hydroxylated hexagonal La<sub>2</sub>O<sub>3</sub>(0001) (10.0 OH/nm²), reaction [C4H9S]* + MoCl5 → Cl* + [C4H9S]MoCl4 at a full inhibitor layer of butanethiol (bound by BuSH + OH* → C4H9S* + H2O; 5.8 per nm²), 1.20 nm² cell by r2SCAN+rVV10 (remark: an unconfirmed saddle; the slab has a lower form; the surface has many forms, and lower ones may exist) => partial charge of the reacting La atom at the transition state from Bader analysis 2.09 e, partial charge of the reacting S atom at the transition state from Bader analysis -0.67 e, partial charge of the reacting Mo atom at the transition state from Bader analysis 1.85 e, partial charge of the reacting Cl atom at the transition state from Bader analysis -0.66 e